Simulation summary

unfunctionalized (10-10) face of ZnO in the wurtzite structure, surface Zn atom (bonded to 3 O, and to N of the adsorbate; 0.1 Å above the adsorbate-free surface's top heavy atom) beside the adsorbed product of the step SiH3* → SiH2* + H* (earlier: SiH3(NiPr2) dissociates at its bond to NiPr2), at a coverage of 0.75/nm² / r²SCAN on r²SCAN+rVV10 geometries (remark: the product may have lower forms) / initial-state Bader charge of Zn (no core hole) 1.24 e / final-state Bader charge of Zn, including the core-hole charge 1.79 e